{"compound": "As1 Ca2 Cu2 Sb1", "space_group": "Imma", "method": "OFR2", "density of states N(E) averaged over approximately EF ± 0.4 eV [states/eV per atom]": 0.118, "mixing energy relative to CaCuAs and CaCuSb in the P4/nmm structure [meV atom⁻¹]": 10.88}
{"compound": "Au1 Mg4 Pt3 Sb4", "space_group": "P4̄3m", "method": "LDA", "remark": "doubtful", "density of states N(E) averaged over approximately EF ± 0.4 eV [states/eV per atom]": 0.297, "mixing energy relative to MgPtSb and MgAuSb in the F4̄3m structure [meV atom⁻¹]": -24.91}